formula	space group	theory	remark	cell volume per atom [Å³/atom]
tetragonal WRh3Al2	P4/mmm, no. 123	HSE	-	13
monoclinic Ir4YBiO12	C2/m, no. 12	HSE	doubtful: the cell isn't fully relaxed	13
NiSnO3	R-3	r²SCAN	-	11
monoclinic ordered Sc0.75Ga0.25N	C2/m, no. 12	GGA-PBEsol	-	11
monoclinic Pt3Ge4	C2/m, no. 12	GGA-PBEsol	-	17
monoclinic La5NO2S4	C2/m, no. 12	r²SCAN	-	22
monoclinic Ga3P2As	Cc, no. 9	GGA-PBEsol	-	21
CsZnInP2	C2/m	HSE	-	29
monoclinic CaPb3Ge2O8	C2, no. 5	HSE	-	16
cubic ordered BaMo0.5W0.5O3	Fm-3m, no. 225	LAK	-	14
orthorhombic In6P2As3Sb	Pmm2, no. 25	GFN1-xTB (tight binding)	-	28
cubic ScIrPtZn	F-43m, no. 216	r²SCAN	-	15
tetragonal ZrTi2Nb2N5	I4mm, no. 107	r²SCAN	-	11
monoclinic HgZn2SSe2	Cm, no. 8	PET-MAD-S 1.6 (machine-learned potential)	-	24
Y2Pt2GaSn2	P1	PET-MAD-S 1.6 (machine-learned potential)	-	21
monoclinic Cs2PdTe2	C2/m, no. 12	PET-OMAD-S (machine-learned potential)	-	37
Sr4Se3Te	I4/mmm	GGA-PBEsol	-	31
hexagonal ScInAl	P-6m2, no. 187	r2SCAN+D3(BJ)	-	20
Ta4NbW	P4/mmm	r2SCAN+SOC	-	18
triclinic HfNbSeSTe2	P1, no. 1	r2SCAN+D3(BJ)	-	26
orthorhombic NaCaClBr2	Cmcm, no. 63	HSE	-	28
orthorhombic CaAuInGa	Cmc21, no. 36	PET-OMat-S (machine-learned potential)	-	22
MoWCo3Pt4	Cm	r²SCAN	doubtful	14
Ba2YS3	C2/m	SevenNet-l3i5 (machine-learned potential)	-	29
monoclinic ordered Al2Te1.5S1.5	Cm, no. 8	HSE	-	28
tetragonal VPt8	I4/mmm, no. 139	r2SCAN+rVV10	-	15
LaRhSi	P213	r²SCAN	-	22
Mg3Y3AuCu2	P-62m	r²SCAN	-	22
Y2Hf4C3N3	P2/m	GGA-PBEsol	-	13
trigonal GaAl2P3	P31m, no. 157	GGA-PBEsol	-	20
NaLi2WO3F3	R3	r²SCAN	-	11
tetragonal KNaTlPO4	I-4, no. 82	MS0	-	16